Crystal; Space group; Case; Theory; Remark; ⁹¹Zr Fermi contact term A_iso [MHz]
monoclinic zirconia; P21/c; Cl-on-O substitution adjacent to an Al-on-Zr substitution (Cl_O–Al_Zr), charge -1, spin 1/2, on the O site with 3 Zr at a mean 2.09 Å, about C1 symmetry, nucleus: Zr with 7 O at 2.07 to 2.27 Å, 3.19 Å from the atom with the most spin; PBEsol on HSE06 geometries; "hardly checked against measurements for such a metal; much of the isotropic part may be the PAW potential's error; the isotropic part is numerically unsure by about 3 MHz; the orbital term is left out, and may be large; the isotropic part lacks core polarization"; 24.9